crystal, case, theory, remark, result
reaction CH3C(O)NCH* + O* → CH3C(O)NC* + OH* on the Co(0001) surface, -, harmonic transition-state theory on optB88-vdW//rev-vdW-DF2, "the same calculation in rev-vdW-DF2 missed its lab check on barriers; a lower path, on which other bonds change too, may exist", "base-10 logarithm of the per-site forward rate constant in s⁻¹ at 200 °C and unit coverages -1.0; base-10 logarithm of the per-site forward rate constant in s⁻¹ at 300 °C and unit coverages 1.6; base-10 logarithm of the per-site forward rate constant in s⁻¹ at 400 °C and unit coverages 3.4; log10 of the reverse rate constant in s⁻¹ at 300 °C, per site at unit coverages 0.6"
reaction Mo((CH3)3CN)2(N(CH3)2)2* + O* → Mo((CH3)3CN)2(CH3NCH2)(N(CH3)2)* + OH* on Mo(321), -, harmonic transition-state theory on rev-vdW-DF2, "this method missed its lab check on barriers; only an estimate, as no saddle converged", "base-10 logarithm of the per-site forward rate constant in s⁻¹ at 200 °C and unit coverages 2.1; base-10 logarithm of the per-site forward rate constant in s⁻¹ at 300 °C and unit coverages 3.8; base-10 logarithm of the per-site forward rate constant in s⁻¹ at 400 °C and unit coverages 5.0; log10 of the reverse rate constant in s⁻¹ at 300 °C, per site at unit coverages -2.3"
the reaction PH* → H* + P* on Si-terminated NiSi2(111), -, harmonic transition-state theory on rev-vdW-DF2, this method missed its lab check on barriers, "log10(k1/s⁻¹), forward step, T = 200 °C 12.0; log10(k1/s⁻¹), forward step, T = 300 °C 12.2; log10(k1/s⁻¹), forward step, T = 400 °C 12.3; log10 of the reverse rate constant in s⁻¹ at 300 °C, per site at unit coverages 7.8"
the reaction Al(CH3)Br* → Al(CH3)* + Br* on Al-terminated Al3Ti(110), -, harmonic transition-state theory on r²SCAN+rVV10//rev-vdW-DF2, the same calculation in rev-vdW-DF2 missed its lab check on barriers, "log10(k1/s⁻¹), forward step, T = 200 °C 10.8; log10(k1/s⁻¹), forward step, T = 300 °C 11.1; log10(k1/s⁻¹), forward step, T = 400 °C 11.3; log10 of the reverse rate constant in s⁻¹ at 300 °C, per site at unit coverages 12.1"
CHCHCCH* → CHCHC* + CH* on Al-terminated θ-CuAl2(001), -, harmonic transition-state theory on rev-vdW-DF2, this method missed its lab check on barriers, "log10(k1/s⁻¹), forward step, T = 200 °C 0.7; log10(k1/s⁻¹), forward step, T = 300 °C 2.8; log10(k1/s⁻¹), forward step, T = 400 °C 4.3; log10 of the reverse rate constant in s⁻¹ at 300 °C, per site at unit coverages -0.8"
surface reaction CH3NC(CH3)NC_ads → CH2NC(CH3)NC_ads + H_ads on single-crystal Ir(111), -, harmonic transition-state theory on r²SCAN+rVV10//rev-vdW-DF2, the same calculation in rev-vdW-DF2 missed its lab check on barriers, "log10(k1/s⁻¹), forward step, T = 200 °C 9.2; log10(k1/s⁻¹), forward step, T = 300 °C 9.8; log10(k1/s⁻¹), forward step, T = 400 °C 10.3; log10 of the reverse rate constant in s⁻¹ at 300 °C, per site at unit coverages 4.7"
Rh(CH2CHCHCH2)(ad) + O(ad) → Rh(ad) + CH2CHCHCH2O(ad) on Rh(111), -, harmonic transition-state theory on optB88-vdW//rev-vdW-DF2, "the same calculation in rev-vdW-DF2 missed its lab check on barriers; the saddle is only one stage's, and another may be higher; DFT didn't follow the whole path", "base-10 logarithm of the per-site forward rate constant in s⁻¹ at 200 °C and unit coverages -3.2; base-10 logarithm of the per-site forward rate constant in s⁻¹ at 300 °C and unit coverages -0.5; base-10 logarithm of the per-site forward rate constant in s⁻¹ at 400 °C and unit coverages 1.4; log10 of the reverse rate constant in s⁻¹ at 300 °C, per site at unit coverages 6.7"
SiFI_ads → SiF_ads + I_ads on silicon-terminated CoSi2(111), -, harmonic transition-state theory on r²SCAN+rVV10//rev-vdW-DF2, the same calculation in rev-vdW-DF2 missed its lab check on barriers, "log10(k1/s⁻¹), forward step, T = 200 °C 9.9; log10(k1/s⁻¹), forward step, T = 300 °C 10.4; log10(k1/s⁻¹), forward step, T = 400 °C 10.8; log10 of the reverse rate constant in s⁻¹ at 300 °C, per site at unit coverages 5.0"
reaction Hf(N(CH3)2)N* + H* → HfN* + HN(CH3)2* on Hf/N-terminated HfN(100), -, harmonic transition-state theory on r²SCAN+rVV10//rev-vdW-DF2, "the same calculation in rev-vdW-DF2 missed its lab check on barriers; the program warned about an electronic state; the saddle is only one stage's, and another may be higher; DFT didn't follow the whole path", "base-10 logarithm of the per-site forward rate constant in s⁻¹ at 200 °C and unit coverages -10.2; base-10 logarithm of the per-site forward rate constant in s⁻¹ at 300 °C and unit coverages -6.0; base-10 logarithm of the per-site forward rate constant in s⁻¹ at 400 °C and unit coverages -3.1; log10 of the reverse rate constant in s⁻¹ at 300 °C, per site at unit coverages 7.3"
the reaction CH3CHCH* → CH3CCH* + H* on Si-terminated C49-TiSi2(021) (axes a < c < b), -, harmonic transition-state theory on rev-vdW-DF2, this method missed its lab check on barriers, "log10(k1/s⁻¹), forward step, T = 200 °C 4.0; log10(k1/s⁻¹), forward step, T = 300 °C 5.5; log10(k1/s⁻¹), forward step, T = 400 °C 6.6; log10 of the reverse rate constant in s⁻¹ at 300 °C, per site at unit coverages 7.2"
reaction Co(iPr-amd)2* → Co(iPr-amd)* + iPr-amd* on Co/Si-terminated CoSi(100), "iPr-amd: N,N'-diisopropylacetamidinate", harmonic transition-state theory on RPBE//rev-vdW-DF2, "close to its periodic image, so may depend on the cell's size; may be bound too weakly, as this method favours another spin; the barrier may be far too high, as the path may not begin at the reactant's lowest pose; only an estimate, as no saddle converged", "log10(k1/s⁻¹), forward step, T = 200 °C -0.2; log10(k1/s⁻¹), forward step, T = 300 °C 2.1; log10(k1/s⁻¹), forward step, T = 400 °C 3.7"
WBr2* + H* → WBr* + HBr* on Si-terminated tetragonal WSi2(112), -, harmonic transition-state theory on r²SCAN+rVV10//rev-vdW-DF2, "the same calculation in rev-vdW-DF2 missed its lab check on barriers; only an estimate, as no saddle converged", "base-10 logarithm of the per-site forward rate constant in s⁻¹ at 200 °C and unit coverages -5.5; base-10 logarithm of the per-site forward rate constant in s⁻¹ at 300 °C and unit coverages -2.2; base-10 logarithm of the per-site forward rate constant in s⁻¹ at 400 °C and unit coverages 0.2; log10 of the reverse rate constant in s⁻¹ at 300 °C, per site at unit coverages 12.3"
"splitting of cyclo[CH(SiH)CHCHCHCH] into cyclo[CH(Si)CHCHCHCH] and atomic hydrogen on silicon-terminated IrSi(011) (all species adsorbed, axes b < a < c)", -, harmonic transition-state theory on rev-vdW-DF2, this method missed its lab check on barriers, "log10(k1/s⁻¹), forward step, T = 200 °C 10.5; log10(k1/s⁻¹), forward step, T = 300 °C 11.0; log10(k1/s⁻¹), forward step, T = 400 °C 11.4; log10 of the reverse rate constant in s⁻¹ at 300 °C, per site at unit coverages 12.1"
conversion of the ring species cyclo[C(CHCH)CH(O)CHCHCHCH]* to cyclo[C(CHC)CH(O)CHCHCHCH]* with release of H* onto Ru(10-15), -, harmonic transition-state theory on rev-vdW-DF2, this method missed its lab check on barriers, "log10(k1/s⁻¹), forward step, T = 200 °C 13.0; log10(k1/s⁻¹), forward step, T = 300 °C 13.1; log10(k1/s⁻¹), forward step, T = 400 °C 13.1; log10 of the reverse rate constant in s⁻¹ at 300 °C, per site at unit coverages 5.6"
SiF3CH3(ads) → CH3(ads) + SiF3(ads) on Si-terminated t-MoSi2(112), -, harmonic transition-state theory on optB88-vdW//rev-vdW-DF2, the same calculation in rev-vdW-DF2 missed its lab check on barriers, "log10(k1/s⁻¹), forward step, T = 200 °C -5.1; log10(k1/s⁻¹), forward step, T = 300 °C -2.2; log10(k1/s⁻¹), forward step, T = 400 °C -0.2; log10 of the reverse rate constant in s⁻¹ at 300 °C, per site at unit coverages -8.9; log10 of the reactive uptake coefficient per gas-surface collision at T = 300 °C -14.7"
reaction HCOOH* + I* → HCOO* + HI* on the Cu(111) surface, -, harmonic transition-state theory on rev-vdW-DF2, this method missed its lab check on barriers, "base-10 logarithm of the per-site forward rate constant in s⁻¹ at 200 °C and unit coverages 1.5; base-10 logarithm of the per-site forward rate constant in s⁻¹ at 300 °C and unit coverages 3.4; base-10 logarithm of the per-site forward rate constant in s⁻¹ at 400 °C and unit coverages 4.7; log10 of the reverse rate constant in s⁻¹ at 300 °C, per site at unit coverages 12.6"
reaction Al(CH3CH(CH2)CH3)2(Cp)* → Al(CH3CH(CH2)CH3)2* + (Cp)* on Al-terminated Al3Ta(110), -, harmonic transition-state theory on r²SCAN+rVV10//rev-vdW-DF2, "the same calculation in rev-vdW-DF2 missed its lab check on barriers; the barrier may be too low, as DFT didn't follow the whole path", "log10(k1/s⁻¹), forward step, T = 200 °C 11.4; log10(k1/s⁻¹), forward step, T = 300 °C 11.7; log10(k1/s⁻¹), forward step, T = 400 °C 11.8; log10 of the reverse rate constant in s⁻¹ at 300 °C, per site at unit coverages 4.9; log10 of the reactive uptake coefficient per gas-surface collision at T = 300 °C 0.0"
the reaction Ni(dmap)2* + H* → Ni(dmap)* + Hdmap* on Ni(111), "Hdmap: 1-dimethylamino-2-propanol, dmap: 1-dimethylamino-2-propoxide", harmonic transition-state theory on rev-vdW-DF2, "this method missed its lab check on barriers; the saddle is only one stage's, and another may be higher; DFT didn't follow the whole path", "base-10 logarithm of the per-site forward rate constant in s⁻¹ at 200 °C and unit coverages 4.1; base-10 logarithm of the per-site forward rate constant in s⁻¹ at 300 °C and unit coverages 5.8; base-10 logarithm of the per-site forward rate constant in s⁻¹ at 400 °C and unit coverages 7.0; log10 of the reverse rate constant in s⁻¹ at 300 °C, per site at unit coverages 8.8"
formation of MoON* and H* from Mo(OH)N* on the Mo/N-terminated β-Mo2N(001) slab, -, harmonic transition-state theory on optB88-vdW//rev-vdW-DF2, the same calculation in rev-vdW-DF2 missed its lab check on barriers, "log10(k1/s⁻¹), forward step, T = 200 °C 1.6; log10(k1/s⁻¹), forward step, T = 300 °C 3.6; log10(k1/s⁻¹), forward step, T = 400 °C 5.0; log10 of the reverse rate constant in s⁻¹ at 300 °C, per site at unit coverages 0.8"
reaction Al(CH3)* + H* → Al* + CH4* on Al/Co-terminated CoAl(110), -, harmonic transition-state theory on rev-vdW-DF2, "this method missed its lab check on barriers; a lower path, on which other bonds change too, may exist", "base-10 logarithm of the per-site forward rate constant in s⁻¹ at 200 °C and unit coverages -9.5; base-10 logarithm of the per-site forward rate constant in s⁻¹ at 300 °C and unit coverages -5.6; base-10 logarithm of the per-site forward rate constant in s⁻¹ at 400 °C and unit coverages -3.0; log10 of the reverse rate constant in s⁻¹ at 300 °C, per site at unit coverages 2.5"
reaction cyclo[C(CH3)(SiH)CHCHCHCH]* → (MeCp)* + SiH* on Sc/Si-terminated ScSi(010) (axes c < a < b), -, harmonic transition-state theory on rev-vdW-DF2, this method missed its lab check on barriers; the program warned about an electronic state, "log10(k1/s⁻¹), forward step, T = 200 °C 9.8; log10(k1/s⁻¹), forward step, T = 300 °C 10.2; log10(k1/s⁻¹), forward step, T = 400 °C 10.5; log10 of the reverse rate constant in s⁻¹ at 300 °C, per site at unit coverages -3.7"
HCHO_ads → CH2_ads + O_ads on silicon-terminated Mo3Si(110), -, harmonic transition-state theory on RPBE//rev-vdW-DF2, -, "log10(k1/s⁻¹), forward step, T = 200 °C 5.5; log10(k1/s⁻¹), forward step, T = 300 °C 6.8; log10(k1/s⁻¹), forward step, T = 400 °C 7.7; log10 of the reverse rate constant in s⁻¹ at 300 °C, per site at unit coverages 0.6; log10 of the reactive uptake coefficient per gas-surface collision at T = 300 °C -5.1"
SiBr2_ads → SiBr_ads + Br_ads on silicon-terminated NbSi2(10-12), -, harmonic transition-state theory on r²SCAN+rVV10//rev-vdW-DF2, the same calculation in rev-vdW-DF2 missed its lab check on barriers, "log10(k1/s⁻¹), forward step, T = 200 °C 11.4; log10(k1/s⁻¹), forward step, T = 300 °C 11.6; log10(k1/s⁻¹), forward step, T = 400 °C 11.7; log10 of the reverse rate constant in s⁻¹ at 300 °C, per site at unit coverages 2.2; log10 of the reactive uptake coefficient per gas-surface collision at T = 300 °C 0.0"
the reaction Ta(CH3)3Cl2* + H* → Ta(CH3)2Cl2* + CH4* on Si-terminated TaSi2(10-12), -, harmonic transition-state theory on rev-vdW-DF2, this method missed its lab check on barriers, base-10 logarithm of the per-site forward rate constant in s⁻¹ at 200 °C and unit coverages 4.8; base-10 logarithm of the per-site forward rate constant in s⁻¹ at 300 °C and unit coverages 6.4; base-10 logarithm of the per-site forward rate constant in s⁻¹ at 400 °C and unit coverages 7.5